Computed values

At the DFT (PBEsol) level, HfSi4C4Sn in No. 8 shows a mean distance from the Hf site to its 4 nearest neighbours of 2.588 Å.
At the HSE06 hybrid DFT level, Hf2ZrBaO7 in No. 5 shows a mean distance from the Hf site to its 4 nearest neighbours of 2.056 Å.
According to r2SCAN meta-GGA, Hf2Zr2Ge3 in No. 12 has a mean distance from the Hf site to its 4 nearest neighbours of 2.655 Å.